DFT results

* BaSr3O8 (Fmmm): DFT (LDA) calculated band gap 1.97 eV